Task: estimate the DFT-r2SCAN result for Fe11CrLa in Imm2.
Answer: formation energy 0.09 eV per atom

Task: estimate the r²SCAN+rVV10 shifted to the HSE06 gap result for ZrSe3 in P21/m.
Answer: refractive index at long wavelengths 3.09, electronic permittivity 9.57, refractive index at 589 nm 3.77, birefringence at long wavelengths 0.598, birefringence at 589 nm 0.862 and onset of direct absorption at 1 per μm 1.64 eV

Task: estimate the DFT-r2SCAN result for HfPdPtAu in I-4m2.
Answer: interband ε2 (3 eV) 19 and interband ε2 (5 eV) 13

Task: estimate the DFT-r2SCAN result for Ru2Hg2O7 in Fd-3m.
Answer: mean Bader basin volume (Hg) 17.4 Å³, mean Bader basin volume (Ru) 9.7 Å³ and mean Bader basin volume (O) 11.3 Å³

Task: estimate the DFT-r2SCAN result for MnCe2RaS5 in I4/mcm.
Answer: electron mass (in the ab plane) 1.0 m_e and electron mass (along c) 2.2 m_e

Q: What does r²SCAN+U give for TiFeMgO4 in P4122?
A: The gap slope with pressure is -11.1 meV/GPa, the calculated gap slope with log volume is 1.81 eV, the calculated least direct gap slope with log volume is 2.05 eV, the log moment slope with log volume is 0.03 and the hydrostatic bulk modulus is 163 GPa.

Task: estimate the DFT-r2SCAN result for Sn3AlZn4Sr2 in P-4m2.
Answer: unscreened plasma energy of free electrons 4.33 eV, least unscreened plasma energy over polarisations 1.70 eV, lowest plasmon 12.35 eV, sunlight absorbed by an opaque piece 43 %, daylight through a 10 nm film 16 % and width of hyperbolic range 0.15 eV

Task: estimate the DFT-r2SCAN result for Be3(AsO4)2·2H2O in C2/c.
Answer: gap slope with pressure 59.9 meV/GPa, calculated gap slope with log volume -2.45 eV, calculated least direct gap slope with log volume -2.45 eV and hydrostatic bulk modulus 40.9 GPa

Q: What does r²SCAN+rVV10 give for Y6AsTe2Se3 in C2/m?
A: The electrons per atom (filled shells, Y 4d) is 2.2, the electrons per atom (filled shells, As 4s) is 1.5, the band centre from the Fermi level (filled shells, As 4s) is -11.59 eV, the electrons per atom (filled shells, As 4p) is 3.9, the band centre from the Fermi level (filled shells, As 4p) is -3.48 eV and the electrons per atom (filled shells, Te 5s) is 1.6.

Q: What does DFT-r2SCAN give for wurtz-stannite MgCu2SiS4?
A: The mean electron effective mass is 0.30 electron masses.

Task: estimate the r²SCAN+rVV10 result for C12H8Cl2N2O5 in Cc.
Answer: energy above hull 289 meV/atom, cohesive energy 5.11 eV/atom and density 1.85 g/cm³

Q: What does r²SCAN+U give for NaCu2O2 in Pnma?
A: The energy above hull is 0.0 meV/atom and the density is 5.12 g/cm³.

Task: estimate the DFT-r2SCAN result for PtY4AsSe2 in P2/m.
Answer: field gradient Vzz (As) -1.22 ×10²¹ V/m², field gradient's asymmetry (As) 0.91, quadrupole coupling size (As) 9.19 MHz and highest NQR line (As) 5.18 MHz

Q: What does DFT-r2SCAN give for Sn4AuRh3La2 in P-4m2?
A: The width of hyperbolic range is 0.00 eV and the mean interband ε2 from 800 to 2500 nm is 31.

Q: What does DFT-r2SCAN give for LaRh2GeBi in P4/nmm?
A: The electrons per atom (filled shells, La 5d) is 2.1, the band centre from the Fermi level (filled shells, La 5d) is -2.37 eV, the electrons per atom (filled shells, La 4f) is 0.2, the band centre from the Fermi level (filled shells, La 4f) is -1.76 eV, the electrons per atom (filled shells, Rh 4d) is 8.4 and the band centre from the Fermi level (filled shells, Rh 4d) is -2.51 eV.

Task: estimate the DFT-r2SCAN result for RhPdF6 in P21/c.
Answer: Neel temperature 45 K, mean field temperature 62 K, Curie Weiss temperature 24 K, magnon bandwidth 56 meV, fastest magnon speed 17 km/s and slowest magnon speed 5.6 km/s